| Crystal | Space group | Method | Remark | ΔH_f [eV per atom] | lab value |
|---|---|---|---|---|---|
| NiRuAl2 | P4/mmm | PBEsol | - | -0.7 | - |
| Sr4SeO3 | Pm-3m | WC | - | -2.3 | - |
| CuW | P4/nmm, #129 | PBEsol | - | 0.3 | - |
| Rh₆TiTa | Fm3̄m, #225 | LDA | - | -0.6 | - |
| rock-salt TaC | Fm-3m | PW91 | - | -0.7 | formation enthalpy = -140 kJ/mol, or -0.74 eV/atom (fcc metal sublattice, 298 K) |
| Zr₃HfN₄ | P6̄m2, #187 | PBEsol | - | -1.9 | - |
| zinc-blende CdTe | F-43m | rSCAN | doubtful: it includes the strain energy of another functional's geometry | -0.6 | formation enthalpy = -92.5 kJ/mol (single crystal, 298 K) |
| RuZrN | P4/nmm, #129 | r2SCAN | - | 0.0 | - |